Computed values

Formula & Symmetry & System & Method & Remark & EA [eV] \\
\hline
Al3AsSb2 & Imm2 & (010) surface, 6.4 Å film & PBE+D3(BJ) & - & 4.9 \\
GaAlO$_{3}$(0001) slab & R-3 & 17.9 Å slab & PBEsol & - & 3.0 \\
ordered Ge$_{0.5}$Si$_{0.5}$O$_{2}$(010) slab & Cmmm & 12.3 Å slab & PBE & - & 5.4 \\
ordered In$_{0.5}$Ga$_{0.5}$S & P3m1 & isolated sheet, 4 monolayers & PBE+D3(BJ) & doubtful & 5.4 \\